Simulation summary

Compound	Symmetry	System	experimental value	Method	Calculated band gap [eV]
Mg3Na2Te4	P-43m, #215	-	-	PBE0	3.79
ordered PbTe0.5S0.5	R-3m, #166	+3% (0001) biaxial strain, out-of-plane dimension fixed	-	GW (G0W0 from PBE)	0.98
HfZr2TiO8	Pm	-	-	HSE03	4.71
AgNaO6Ta2	R3, #146	at 2 GPa	-	HSE06@PBE	3.94
NbO5Ta	C2/m, #12	at 2 GPa	-	GLLB-SC	4.07
ordered Cd0.5Zn0.5S	R3m, #160	-	-	GW (G0W0 from PBEsol)	2.35
LuNbO8Si2	I-4m2, #119	biaxial ε∥ = +3%, (001) plane	-	HSE06@PBE	4.78
ordered W0.5Mo0.5S2	-	sheet, uniaxially strained in-plane by +1.5%, normal to a shortest lattice vector	-	HSE06	2.09
Al2S3	Cc, #9	in the unit cell of Al2Se3	unstrained Al2S3 (α, P61): band gap = 4.1 eV (300 K)	GW (G0W0 from PBE)	4.09
L11 CoPt	R-3m	-	CoPt (P4/mmm): band gap = 0 eV (metallic, no gap)	LDA	0.00
rutile MoO2	-	uniaxially strained by +3.6% along [001]	-	r2SCAN	0.00
AgAu4	C2/m, #12	-	-	PBE	0.00